Compound & Case & Functional & Remark & Infrared intensity per cell for polarization perpendicular to the surface [km/mol] \\
\hline
hydroxylated α-cristobalite SiO$_{2}$(101) (single silanols, 4.9 OH/nm²) & band of the O-H stretch of hydrogen-bonded OH bonded to Si (the 3rd highest in wavenumber of 3 such; one mode per cell) at the reacting site after the step O-H* + Si(nPr)(OMe)3 → O-Si(nPr)(OMe)2* + MeOH, 1.6 nm² cell & rev-vdW-DF2 & not checked against measurements; the product may have lower forms & 260 \\